First-principles data

W3Mo3B4 (space group Amm2) by r2SCAN meta-GGA => calculated band gap with spin-orbit coupling 0.00 eV
La2Au3InGe4 (lanthanum gold indium germanide) (space group P-4m2, no. 115) by r2SCAN meta-GGA => quadrupole coupling size (In) 209 MHz, highest NQR line (In) 34.8 MHz
La4Au5Ge2 (lanthanum gold germanide) (space group P2/m, no. 10) by r2SCAN meta-GGA => interband ε2 (0.5 eV) 64, interband ε2 (0.75 eV) 38, interband ε2 (1 eV) 28, interband ε2 (1.25 eV) 21, interband ε2 (1.5 eV) 23, interband ε2 (2 eV) 17
Zr2CuGe (space group P21/m) by r2SCAN meta-GGA => shear modulus 67.9 GPa, Young's modulus 174 GPa, Poisson ratio 0.28, density 7.22 g/cm³, hydrostatic bulk modulus 133 GPa, universal anisotropy index 1.2
Mn2(PO4)(P2O7) (space group P-1, no. 2) by r²SCAN+U => volume 12 Å³ per atom
NaLiSn2S4 (sodium lithium tin sulfide) (space group Fmm2, no. 42) by r2SCAN meta-GGA => states at the Fermi level per eV per atom of its element (Sn 5s) 0.15, states at the Fermi level per eV per atom of its element (Sn 5p) 0.11, states at the Fermi level per eV per atom of its element (S 3p) 0.12
intermetallic BaCaAu10 (space group Pmmm, no. 47) by r2SCAN meta-GGA => states at the Fermi level 0.34 per eV per atom
Lu(SH)S (space group Cmc21, no. 36) by r²SCAN+rVV10 => hole mass (along a) 0.34 m_e, hole mass (along c) 0.91 m_e, hole mass (along b) 3.2 m_e
intermetallic Mn2VSn (space group Fm-3m, no. 225) by r2SCAN meta-GGA => interband ε2 (0.5 eV) 12, interband ε2 (0.75 eV) 17, interband ε2 (1 eV) 15, interband ε2 (1.25 eV) 19, interband ε2 (1.5 eV) 16, interband ε2 (2 eV) 29
PaOTe (space group P4/nmm, no. 129) by r²SCAN+rVV10 => mean interband ε2 from 800 to 2500 nm 8.6
KSbOSe (space group Cc, no. 9) by r²SCAN+rVV10 => electrons per atom (filled shells, O 2p) 5.0, band centre from the valence band top (filled shells, O 2p) -3.73 eV, electrons per atom (filled shells, Se 4p) 4.8, band centre from the valence band top (filled shells, Se 4p) -1.29 eV
Au7Sb (space group C2/m) by r2SCAN meta-GGA => reflectance (450 nm) 59 %, reflectance (550 nm) 67 %, reflectance (633 nm) 72 %, reflectance (650 nm) 72 %
double perovskite Ca2GaNbO6 by r2SCAN meta-GGA => field gradient Vzz (Ca) -2.13 ×10²¹ V/m², field gradient's asymmetry (Ca) 0.30, quadrupole coupling size (Ca) 2.10 MHz, highest NQR line (Ca) 0.446 MHz, field gradient Vzz (Ga) -0.64 ×10²¹ V/m², field gradient's asymmetry (Ga) 0.34
SrTa2S6 (strontium tantalum sulfide) (space group C2/m, no. 12) by r²SCAN+rVV10 => mean Bader charge (Sr) 1.59 e, mean Bader charge (Ta) 2.21 e, mean Bader charge (S) -1.00 e
Sr7PoBr12 (space group R-3, no. 148) by r²SCAN+rVV10 => energy above hull 84 meV/atom, cohesive energy 3.97 eV/atom, density 3.65 g/cm³, formation energy with spin-orbit coupling -2.259 eV/atom
Pb3Zr2TiO9 (lead zirconium titanium oxide) (space group Cm, no. 8) by r2SCAN meta-GGA => electron effective mass 2.00 electron masses
intermetallic CaPdGa5 (space group P4/mmm, no. 123) by r2SCAN meta-GGA => formation energy -0.4 eV per atom
Rb2Mg3ScF12 (rubidium magnesium scandium fluoride) (space group R-3m, no. 166) by HSE06 hybrid DFT => calculated gap of one spin 9.00 eV
Ru4O3F9 (space group P1) by r2SCAN meta-GGA => electron density of states mass 3.9 m_e, effective density of conduction states at 300 K 1.9e+20 per cm³, distance to the next conduction band of its spin 0.06 eV, hole mass 21 m_e, hole density of states mass 11 m_e, effective density of valence states at 300 K 8.9e+20 per cm³
NaMgSbSe3 (space group P21/m, no. 11) by r²SCAN+rVV10 => formation energy -1.0 eV per atom
TlGdS2 (thallium gadolinium sulfide) (space group R-3m, no. 166) by r²SCAN+rVV10 => distance to the next valence band of its spin 1.00 eV
ZrNi5Sb (zirconium nickel antimonide) (space group P4/mmm, no. 123) by r2SCAN meta-GGA => calculated band gap with spin-orbit coupling 0.00 eV
C30H40S8 (space group P-1, no. 2) by r²SCAN+rVV10 => energy above hull 107 meV/atom, cohesive energy 4.54 eV/atom, density 1.40 g/cm³
AgPF6 (space group Fm-3m) by r2SCAN meta-GGA => electron density of states mass 0.65 m_e, effective density of conduction states at 300 K 1.3e+19 per cm³, hole mass 8.5 m_e, hole density of states mass 24 m_e, effective density of valence states at 300 K 3e+21 per cm³, distance to the next valence band 0.00 eV